DFT results

r2SCAN gives tetragonal Co5Fe11 (P4/mmm, no. 123) an equilibrium crystal shape (ECS) elongation of 1, a flatness of the equilibrium crystal shape of 1, an average surface energy γ_avg of the Wulff particle of 2.774 J/m^2, an energy of formation for a particle 5 nanometres in size of 0.091 eV atom⁻¹ and a Wulff shape sphericity Ψ of 0.97.
r2SCAN predicts that corundum-type Mg4O9Ta2 has an equilibrium crystal shape (ECS) elongation of 1, a flatness of the equilibrium crystal shape of 1.05, a dominant facet family's share of the equilibrium crystal shape (ECS) area of 45 %, an average surface energy γ_avg of the Wulff particle of 1.31 J/m^2, an energy of formation for a particle 5 nanometres in size of -2.983 eV atom⁻¹ and a Wulff shape sphericity Ψ of 0.92.
r2SCAN predicts that Ba3Ti2O6 (I4/mmm) has an equilibrium crystal shape (ECS) elongation of 1, a flatness of the equilibrium crystal shape of 2.11, a dominant facet family's share of the equilibrium crystal shape (ECS) area of 48 %, an average surface energy γ_avg of the Wulff particle of 0.59 J/m^2, an energy of formation for a particle 5 nanometres in size of -3.011 eV atom⁻¹ and a Wulff shape sphericity Ψ of 0.84.
r2SCAN predicts that tetragonal AlFe7 (I4/mmm, no. 139) has an equilibrium crystal shape (ECS) elongation of 1, a flatness of the equilibrium crystal shape of 1.04, an average surface energy γ_avg of the Wulff particle of 2.42 J/m^2, an energy of formation for a particle 5 nanometres in size of 0.124 eV atom⁻¹ and a Wulff shape sphericity Ψ of 0.97.
r2SCAN gives CHf2Tl MAX phase an equilibrium crystal shape (ECS) elongation of 1.02, a flatness of the equilibrium crystal shape of 1, a dominant facet family's share of the equilibrium crystal shape (ECS) area of 40 %, an average surface energy γ_avg of the Wulff particle of 1.93 J/m^2, an energy of formation for a particle 5 nanometres in size of -0.448 eV atom⁻¹ and a Wulff shape sphericity Ψ of 0.94.
r²SCAN+rVV10 predicts that orthorhombic PVZr (Pnma, no. 62) has an equilibrium crystal shape (ECS) elongation of 1.04, a flatness of the equilibrium crystal shape of 1, a dominant facet family's share of the equilibrium crystal shape (ECS) area of 25 %, an average surface energy γ_avg of the Wulff particle of 2.495 J/m^2, an energy of formation for a particle 5 nanometres in size of -0.947 eV atom⁻¹ and a Wulff shape sphericity Ψ of 0.96.
r2SCAN predicts that orthorhombic Fe3Pd5 (Cmmm, no. 65) has an equilibrium crystal shape (ECS) elongation of 1.015, a flatness of the equilibrium crystal shape of 1, an average surface energy γ_avg of the Wulff particle of 1.73 J/m^2, an energy of formation for a particle 5 nanometres in size of 0.059 eV atom⁻¹ and a Wulff shape sphericity Ψ of 0.94.
r²SCAN+rVV10 predicts that rhombohedral ordered HgSe0.8S0.2 (R3m, no. 160) has an equilibrium crystal shape (ECS) elongation of 1.01, a flatness of the equilibrium crystal shape of 1, a dominant facet family's share of the equilibrium crystal shape (ECS) area of 50 %, an average surface energy γ_avg of the Wulff particle of 0.315 J/m^2, an energy of formation for a particle 5 nanometres in size of -0.146 eV atom⁻¹ and a Wulff shape sphericity Ψ of 0.91.
r²SCAN+rVV10 predicts that BiCrO3 (C2/c) has an equilibrium crystal shape (ECS) elongation of 1.04, a flatness of the equilibrium crystal shape of 1.01, a dominant facet family's share of the equilibrium crystal shape (ECS) area of 43 %, an average surface energy γ_avg of the Wulff particle of 1.32 J/m^2, an energy of formation for a particle 5 nanometres in size of -1.782 eV atom⁻¹ and a Wulff shape sphericity Ψ of 0.91.
r²SCAN+rVV10 predicts that orthorhombic SiSr2 (Pnma, no. 62) has an equilibrium crystal shape (ECS) elongation of 1.02, a flatness of the equilibrium crystal shape of 1.06, a dominant facet family's share of the equilibrium crystal shape (ECS) area of 19 %, an average surface energy γ_avg of the Wulff particle of 0.757 J/m^2, an energy of formation for a particle 5 nanometres in size of -0.280 eV atom⁻¹ and a Wulff shape sphericity Ψ of 0.95.
r2SCAN predicts that tetragonal Si3Y (I4/mmm, no. 139) has an equilibrium crystal shape (ECS) elongation of 1.13, a flatness of the equilibrium crystal shape of 1, a dominant facet family's share of the equilibrium crystal shape (ECS) area of 30 %, an average surface energy γ_avg of the Wulff particle of 0.89 J/m^2, an energy of formation for a particle 5 nanometres in size of -0.197 eV atom⁻¹ and a Wulff shape sphericity Ψ of 0.94.
r2SCAN gives tetragonal KN3 (I4/mcm, no. 140) an equilibrium crystal shape (ECS) elongation of 1, a flatness of the equilibrium crystal shape of 1.27, a dominant facet family's share of the equilibrium crystal shape (ECS) area of 72 %, an average surface energy γ_avg of the Wulff particle of 0.22 J/m^2, an energy of formation for a particle 5 nanometres in size of -0.161 eV atom⁻¹ and a Wulff shape sphericity Ψ of 0.893.